Computed values

Compound & Space group & System & Theory & Remark & Result \\
\hline
diamond cubic Si & Fd-3m & interstitial Ta, in its lowest form at each charge & DD-r2SCAN & - & isotropic principal value of the elastic dipole (positive if it expands the crystal) (charge +2, Fermi level at the valence band top) 7.0 eV \\
zinc-blende GaAs & - & F$_{\mathrm{i}}$ center, lowest-energy state along the hop path & PBEsol & the same calculation in r2SCAN missed its lab check & isotropic principal value of the elastic dipole (positive if it expands the crystal) (charge -1, Fermi level at the valence band top) 2.1 eV \\